Computed values

Within r²SCAN, Cu2Hg4Al2TeSe7 in Pm is found to have a ΔE_mix vs. Pmn21 CuHg2AlTe4 and Pmn21 CuHg2AlSe4 of 8.548 meV/atom.